Computed values

formula & case & functional & remark & mean reaction energy per molecule [eV] & reaction energy of putting back the most weakly held molecule [eV] \\
\hline
bare Ru(0001) surface & full inhibitor layer of HCOOH (bound by HCOOH → CHO2* + ½ H2), 1.57 nm² supercell, coverage of 7.6 molecules/nm² & optB88-vdW//r2SCAN+rVV10 & r2SCAN+rVV10 missed its lab check on layers' densities and losses & -1.45 & -1.12 \\
bare TiN(100) & full inhibitor layer of hexanethiol (bound by HexSH → C6H13S* + ½ H2), 1.78 nm² cell, 5.6 molecules per nm² & rev-vdW-DF2//r2SCAN+rVV10 & r2SCAN+rVV10 missed its lab check on layers' densities and losses & -1.49 & -1.43 \\